First-principles data

r2SCAN meta-GGA run on (110)-oriented Al₅CuPtCo surface (space group P4mm), slab thickness = 4.0 Å finished: net magnetic moment = 0.1 μB per atom
DFT (PBEsol) run on NiAs-type AlAs (space group P63/mmc), Hf substituting for Al, 1 in 18 (remark: doubtful) finished: density of states within about 0.4 eV of the Fermi level = 0.181 states/eV per atom
HSE06 hybrid DFT run on (110)-oriented CrW₄Ta₃ surface (space group P4/mmm), slab thickness = 6.7 Å finished: density of states within about 0.2 eV of the Fermi level = 0.706 states/eV per atom
DFT (PBEsol) run on famatinite-type Cu₃SbSe₄, Mo_Sb center, 1/4 substitution finished: substitution energy = 0.2 eV